Simulation summary

monoclinic HfO$_{2}$ (P2$_{1}$/c, monoclinic), copper on the hafnium site, total magnetic moment 2 μB for q = -1 and 1 μB for q = -2, metastable configuration at q = -2 / hybrid DFT (HSE06) (remark: the spin is unsure; such values missed their lab check) / lattice relaxation energy in charge state -1, starting from the relaxed structure of charge state -2 0.91 eV / Huang–Rhys factor on the q = -1 potential energy surface, starting from the q = -2 structure 20 / effective vibrational energy ħΩ of the charge -1 state along the -1/-2 configuration coordinate 37 meV / lattice relaxation energy in charge state -2, starting from the relaxed structure of charge state -1 0.98 eV / Huang–Rhys factor on the q = -2 potential energy surface, starting from the q = -1 structure 22 / effective vibrational energy ħΩ of the charge -2 state along the -1/-2 configuration coordinate 37 meV
low quartz (SiO$_{2}$), carbon on the oxygen site, total magnetic moment 1 μB for q = +1 and 2 μB for q = 0, metastable configuration at q = +1 / HISS (remark: one charge is never the lowest (negative U); such values missed their lab check) / lattice relaxation energy in charge state +1, starting from the relaxed structure of charge state 0 1.22 eV / Huang–Rhys factor on the q = +1 potential energy surface, starting from the q = 0 structure 25 / effective vibrational energy ħΩ of the charge +1 state along the +1/0 configuration coordinate 40 meV / lattice relaxation energy in charge state 0, starting from the relaxed structure of charge state +1 1.34 eV / Huang–Rhys factor on the q = 0 potential energy surface, starting from the q = +1 structure 25 / effective vibrational energy ħΩ of the charge 0 state along the +1/0 configuration coordinate 46 meV
Si, niobium interstitial, μ$_{tot}$(q = +2) = 3 μB, μ$_{tot}$(q = +1) = 2 μB / DD-r²SCAN (remark: such values missed their lab check) / lattice relaxation energy in charge state +2, starting from the relaxed structure of charge state +1 0.07 eV / Huang–Rhys factor on the q = +2 potential energy surface, starting from the q = +1 structure 2.6 / effective vibrational energy ħΩ of the charge +2 state along the +2/+1 configuration coordinate 28 meV / lattice relaxation energy in charge state +1, starting from the relaxed structure of charge state +2 0.07 eV / Huang–Rhys factor on the q = +1 potential energy surface, starting from the q = +2 structure 2.5 / effective vibrational energy ħΩ of the charge +1 state along the +2/+1 configuration coordinate 30 meV